At the dielectric-dependent PBE0 level, an a-Ga0.8Ti0.2O1.6 gate dielectric on GaN (remark: a learned potential made the glass) shows a theoretical insulator gap of 5.012 eV.
According to r2SCAN+rVV10, bilayer La2TeI2 (remark: this method failed a lab check: normal stiffness) has a normal stiffness of 28.5 GPa/nm.
According to r2SCAN meta-GGA, a LaGa2/AlP(110) Schottky junction has an interface energy of 0.51 J/m².
At the r2SCAN meta-GGA level, a-SiO2/largely crystalline HfO2 with a layer of (In,Th)O_x, In:Th = 50:50 (remark: a learned potential made the glass) shows a threshold shift of -0.200 V, an added thickness of 2.784 Å and an energy per cation from its crystalline oxide of 0.509 eV.
According to r2SCAN+rVV10, tetragonal Sn(110)/orthorhombic SrN6(011) (remark: this method failed a lab check: work of separation) has a work of separation of 0.27 J/m².
At the r2SCAN with HSE06 band edges level, a Ti5Si3/Si(110) Schottky junction, with segregated Er (remark: this method failed its lab check; 4f levels left out) shows an electron barrier of 0.23 eV and a hole barrier of 0.89 eV.
According to r2SCAN+rVV10, cubic CoSi2(110)/α-Li3N(10-10) has a shortest distance across of 2.06 Å and an interface dipole of 2.17 eV.
At the r2SCAN+rVV10 with dielectric-dependent hybrid r2SCAN band edges level, a film of tetragonal AgInS2(110) on tetragonal InGaP2(112) [zincblende (110)], coincidence cell 2 (remark: not checked against measurements) shows a valence offset (film less substrate) of -0.60 eV and a conduction offset (film less substrate) of -0.74 eV.
According to r2SCAN meta-GGA, a TiPt3/Cd2SeTe(001) Schottky junction has an interface energy of 0.85 J/m².
At the r2SCAN+rVV10 level, Rh(111) on N-ended Ta2N(−12−11) (ε-Fe2N structure) (remark: this method failed its lab check) shows a work of separation of 4.41 J/m², a work of adhesion (at most twice the metal's surface energy) of 4.41 J/m² and a contact angle of 49 degrees.
According to r2SCAN with HSE06 band edges, an Y2C/3C-SiC(110) Schottky junction (remark: this method failed its lab check) has an electron barrier of 1.00 eV and a hole barrier of 1.23 eV.
At the r2SCAN meta-GGA level, Y3Zn on amorphous ZrO2 (remark: a learned potential made the glass; this method failed a lab check: effective work function on HfO₂) shows an effective work function of 3.622 eV.
At the r2SCAN+rVV10 level, P6422 TaSi2(10-10) on Pnma LaInO3(100) (remark: this method failed a lab check: work of separation) shows a work of separation of 2.32 J/m².
According to r2SCAN with HSE06 band edges, an Au/Si(111) Schottky junction has an electron barrier of 0.80 eV and a hole barrier of 0.32 eV. Measurements on Au on Si find a Schottky barrier for electrons of 0.8 eV (300 K, typical value, clean interface, zero field) and a Schottky barrier for holes of 0.34 eV (p-type, typical value).
According to r2SCAN meta-GGA, CrTl on amorphous ZrO2 (remark: a learned potential made the glass; this method failed a lab check: effective work function on HfO₂) has an effective work function of 3.934 eV.
At the r2SCAN+rVV10 level, tetragonal Si3Ge(112) [diamond structure (110)]/half-Heusler LiZnP(110) shows a work of separation of 1.99 J/m², a shortest distance across of 2.32 Å and an interface dipole of 1.26 eV.